Computed values

hexagonal Fe-Co compound Fe2Co(11-20) in P-6m2, 6.1 Å film; DFT-HSE06; calculated band gap 0.00 eV
orthorhombic SnGe2Se2Te(110) in Cmc21, 11.4 Å film; N12-SX; calculated band gap 1.41 eV